r2SCAN+rVV10 predicts that Na2InAlSn4 (P21) has a ρ_calc of 4.87 g/cm^3, a decomposition energy ΔEd (compound minus competing phases) of 5 meV per atom and a cohesive energy per atom of 3.00 eV/atom.
r2SCAN+rVV10 gives KNaNb2Se4 (P-3m1) a ρ_calc of 5.49 g/cm^3, a decomposition energy ΔEd (compound minus competing phases) of 14 meV per atom and a cohesive energy per atom of 4.49 eV/atom.
r2SCAN+D4 predicts that Sb2Se (P-3m1) has a ρ_calc of 6.10 g/cm^3, a decomposition energy ΔEd (compound minus competing phases) of 22 meV per atom and a density of states at the Fermi level of 0.04 per eV per atom.
r2SCAN predicts that Li2Ba3Zr(PO4)4 (P3) has a ρ_calc of 3.99 g/cm^3, a decomposition energy ΔEd (compound minus competing phases) of 17 meV per atom and a cohesive energy per atom of 5.83 eV/atom.
r2SCAN predicts that LiLuPt2Be8 (R3m) has a ρ_calc of 8.43 g/cm^3, a decomposition energy ΔEd (compound minus competing phases) of 12 meV per atom and a cohesive energy per atom of 4.47 eV/atom.
r2SCAN gives BaLaAlO4 (P2_12_12_1) a ρ_calc of 5.83 g/cm^3, a decomposition energy ΔEd (compound minus competing phases) of -12 meV per atom and a cohesive energy per atom of 6.40 eV/atom.
r2SCAN gives NaCaNb2O6 (Pmn2_1) a ρ_calc of 4.78 g/cm^3, a decomposition energy ΔEd (compound minus competing phases) of 5 meV per atom, a cohesive energy per atom of 6.24 eV/atom and a density of states at the Fermi level of 0.21 per eV per atom.
r2SCAN+rVV10 predicts that Hg4As3P5 (P1) has a ρ_calc of 7.00 g/cm^3, a decomposition energy ΔEd (compound minus competing phases) of 20 meV per atom and a cohesive energy per atom of 2.47 eV/atom.
r2SCAN gives Be2Si2C3 (I-4m2) a ρ_calc of 2.98 g/cm^3, a decomposition energy ΔEd (compound minus competing phases) of 174 meV per atom and a cohesive energy per atom of 5.80 eV/atom.
r2SCAN+rVV10 gives Ba4Sr7GaSb9 (Iba2) a ρ_calc of 5.07 g/cm^3, a decomposition energy ΔEd (compound minus competing phases) of 40 meV per atom and a cohesive energy per atom of 3.61 eV/atom.
r2SCAN+U gives K5Cu3O4 (Cmcm) a ρ_calc of 2.87 g/cm^3 and a decomposition energy ΔEd (compound minus competing phases) of 41 meV per atom.
r2SCAN predicts that Pd3Pb2S2 (Pmmn) has a ρ_calc of 9.04 g/cm^3, a decomposition energy ΔEd (compound minus competing phases) of -20 meV per atom, a cohesive energy per atom of 3.90 eV/atom and a density of states at the Fermi level of 0.20 per eV per atom. Measurements on Pd3Pb2S2 (laflammeite, monoclinic) find a density of 9.41 g/cm³ (natural mineral, calculated from X-ray cell).
r2SCAN gives HgInSbTe (P3m1) a ρ_calc of 6.61 g/cm^3, a decomposition energy ΔEd (compound minus competing phases) of 14 meV per atom and a cohesive energy per atom of 2.15 eV/atom.
r2SCAN+rVV10 predicts that TlVCl6 (C2/c) has a ρ_calc of 4.10 g/cm^3, a decomposition energy ΔEd (compound minus competing phases) of 30 meV per atom and a cohesive energy per atom of 3.19 eV/atom.
rev-vdW-DF2 gives Si2AsP (P-6m2) a ρ_calc of 3.08 g/cm^3 and a decomposition energy ΔEd (compound minus competing phases) of 26 meV per atom.
r2SCAN gives tetragonal inverse spinel Mg2SnO4 a ρ_calc of 4.76 g/cm^3, a decomposition energy ΔEd (compound minus competing phases) of -11 meV per atom and a cohesive energy per atom of 5.09 eV/atom. In the lab, Mg2SnO4 (Fd-3m) shows a density of 4.74 g/cm³.